PBEsol on HSE06 geometries run on wurtzite aluminum nitride [P63mc, no. 186], C replacing N complexed with Mg replacing Al (CN–MgAl), charge -1, spin 1/2, about C3v symmetry, nucleus: Al with 4 N at 1.90 to 1.93 Å, 2.82 Å from the atom with the most spin finished: quadrupole coupling eQVzz/h of ²⁷Al = 3.89 MHz, net spin on the atom (in its Voronoi cell) = 0.006 electrons